When HfPt2S4Se2 (space group P-3m1, trigonal) is calculated with rev-vdW-DF2, the heat of formation is -0.89 eV/atom.

When Cu5Sn (space group R32, rhombohedral) is calculated with mBEEF (remark: doubtful: it includes the strain energy of another functional's geometry), the heat of formation is 0.00 eV/atom.

We ran DFT (PBEsol) on Ca4MgAg (space group P4/mmm, tetragonal) and found that its heat of formation is -0.12 eV/atom.

We ran DFT (PBEsol) on Sr2HgAs2 (space group Cmc21, orthorhombic) and found that its heat of formation is -0.92 eV/atom.

We ran hybrid DFT (HSE06) on AcScTeO6 (space group P312, trigonal) and found that its heat of formation is -2.60 eV/atom.

We ran r2SCAN+rVV10 on Ag2CuAuGa8 (space group I4/mmm, tetragonal) and found that its heat of formation is -0.04 eV/atom.

When Cu4Si (space group Cmmm, orthorhombic) is calculated with r2SCAN+SOC, the heat of formation is 0.05 eV/atom.

When TaNbN2 (space group Pmc21) is calculated with DFT (r2SCAN), the heat of formation is -0.94 eV/atom.

We ran PET-OMat-S (machine-learned potential) on Cd2TiSe2S2 (space group Fmm2, orthorhombic) and found that its heat of formation is -0.77 eV/atom.

We ran PET-MAD-S 1.6 (machine-learned potential) on InGaAlBAs3N (space group P1) and found that its heat of formation is -0.23 eV/atom.

We ran DFT (r2SCAN) on InFeB2O6 (space group R-3, rhombohedral) (remark: not the ground state) and found that its heat of formation is -2.19 eV/atom.

We ran WC on Ru2W3CN4 (space group P3m1, trigonal) (remark: doubtful: it includes the strain energy of another functional's geometry) and found that its heat of formation is 0.01 eV/atom.

We ran DFT (LDA) on BaS3 (space group Cmcm) and found that its heat of formation is -1.20 eV/atom.

When In2GaAl2As5 (space group R3m, rhombohedral) is calculated with rVV10 (remark: doubtful: it includes the strain energy of another functional's geometry), the heat of formation is -0.30 eV/atom.

We ran DFT (LDA) on A15 Mo3Pt and found that its heat of formation is -0.13 eV/atom.

We ran DFT (r2SCAN) on AlV3O6 (space group R3, rhombohedral) (remark: not the ground state) and found that its heat of formation is -2.78 eV/atom.

When ScLa (space group P4/nmm, tetragonal) is calculated with hybrid DFT (HSE06) (remark: doubtful: it includes the strain energy of another functional's geometry), the heat of formation is 0.13 eV/atom.

We ran DFT (PBEsol) on IrCuGaAl (space group Cmme, orthorhombic) and found that its heat of formation is -0.53 eV/atom.

We ran DFT (LDA) on MgCd4Se5 (space group R3m, rhombohedral) (remark: doubtful: it includes the strain energy of another functional's geometry) and found that its heat of formation is -0.66 eV/atom.

We ran r2SCAN+rVV10 on Al3GaSi2O10 (space group Pnn2, orthorhombic) and found that its heat of formation is -3.05 eV/atom.

We ran optB86b-vdW on CsIrTe2 (space group P-3m1, trigonal) and found that its heat of formation is -0.52 eV/atom.

We ran DFT (PBEsol) on CdMgZn2Te4 (space group I-4, tetragonal) and found that its heat of formation is -0.49 eV/atom.

We ran PET-OMAD-S (machine-learned potential) on Na2Ag2Al (space group Immm, orthorhombic) and found that its heat of formation is 0.03 eV/atom.

We ran rev-vdW-DF2 on Zr2InAl (space group I-4m2) and found that its heat of formation is -0.34 eV/atom.

We ran PET-MAD-S 1.6 (machine-learned potential) on ZrPdCuSn (space group F-43m, cubic) and found that its heat of formation is -0.51 eV/atom.

When V2PtGa (space group P4/mmm, tetragonal) is calculated with r2SCAN+SOC, the heat of formation is -0.47 eV/atom.

We ran rMS-RPBEl on GaAl4PAs4 (space group Imm2, orthorhombic) and found that its heat of formation is -0.51 eV/atom.

We ran SOGGA on BaSrCd4Ag2Zn2 (space group Amm2) and found that its heat of formation is -0.18 eV/atom.

We ran PET-OMat-S (machine-learned potential) on LaAu5Zn (space group I-4m2, tetragonal) and found that its heat of formation is -0.52 eV/atom.

When CaAl3Zn (space group I4mm, tetragonal) is calculated with AM05, the heat of formation is -0.23 eV/atom.

When MgCdCu2 (space group Fm-3m, cubic) is calculated with hybrid DFT (HSE06), the heat of formation is -0.09 eV/atom.

We ran SevenNet-l3i5 (machine-learned potential) on YCuInAl4 (space group P4/mmm) and found that its heat of formation is -0.27 eV/atom.